Formula, Space group, System, Theory, Remark, Result
Bi2RuFeO6, P4/mmm, at 20 GPa, r²SCAN+rVV10, "doubtful: the run may have ended in a false, metastable or unconverged electronic or spin state", N(E) within ~0.2 eV of EF 0.817 states/eV per atom; spin polarization near the Fermi level -25.77 %; maximum site-projected spin moment 1.181 μ_B
Cu4TeSeS6, P1, -, DFT (PBEsol), doubtful: it relaxed to a cell whose proportions differ from the given one's by over 8%, energy at which optical absorption first reaches 10 per micrometre 1.081 eV; R(589 nm) 43.55 %; refractive index at 589 nm 3.895; extinction coefficient k at 589 nm 1.907; refractive index at 193 nm 1.898; extinction coefficient k at 193 nm 1.870